Task: estimate the r²SCAN+rVV10 result for a shorted capacitor of wurtzite Al0.67Sc0.33N (0001) between Ti-ended TiN(111) electrodes (8 cation planes thick, ordered alloy with zigzag chains of the rarer cation, rock-salt TiN strained to fit the film, abrupt single-domain model, polarized from bottom to top, with one added H atom in the layer of cation plane 4 from the bottom, one per 55 Å², neutral cell) (remark: not checked against measurements; the electrode is strained by up to 5.6%).
Answer: nearest Sc neighbor distance of the added H, relaxed geometry 2.19 Å, nearest N neighbor distance of the added H, relaxed geometry 1.03 Å and nearest Al neighbor distance of the added H, relaxed geometry 2.10 Å